First-principles data

Compound, Symmetry, Case, experiment, Functional, Remark, Result
C2H8ClN5O, P-1, -, -, HSE06+D3(BJ), -, theoretical direct band gap 5.987 eV
UPdSn, P63/mmc, -, "band gap = 0 eV (CaIn2 type, a metal, no gap)", HISS, -, theoretical band gap 0.0 eV
Ba2ZnF6, I4/mmm, "-3% biaxial strain in the (110) plane, other dimensions held", -, GGA-PBEsol, -, strain energy per atom 14.84 meV atom⁻¹; half-trace of the in-plane stress tensor (compression negative) -4.992 GPa
Hf2W7, P-3m1, -, -, GGA-PBEsol, -, E_f 0.0 eV per atom
CO2, P42/mnm, under 2 GPa pressure, -, rVV10, doubtful: two programs disagree under rVV10, direction-averaged hole mass m_h (harmonic mean) 2.358 mₑ
Co4Ga, I4/m, -, -, DFT-LDA, -, min. optical phonon freq. at Γ (imag. as negative) 182.3 cm^-1
Ge4PoSTe2, Fmm2, -, -, HSE, -, theoretical band gap 0.5 eV
C2GaW3, P63/mmc, under 12 GPa pressure, -, AM05, -, volume 12 Å³ per atom